DFT results

Formula & Case & Theory & Remark & Average effective coordination number (ECN) of yttrium atoms & Average bond length d$_{avg}$ at the Y site [Å] & Mean Y Bader charge [e] & Nearest-neighbor Y–Y distance [Å] & Distance from the O vacancy to the nearest Y atom [Å] & Mean change in the vectors of bonds distant from the dopant sites [Å] \\
\hline
freestanding (010)-oriented HfO$_{2}$ thin film 6 cation layers thick, cut from the ferroelectric orthorhombic Pca2_1 phase & polar axis c, 2×1 cell, bare, doped with 2 Y for Hf and 1 O vacancy per 53 Å² cell, dopants in the middle layers & r2SCAN+rVV10 & not checked against measurements; includes the doped film's leaving its phase & 6.85 & 2.276 & 2.24 & 3.54 & 2.18 & 0.28 \\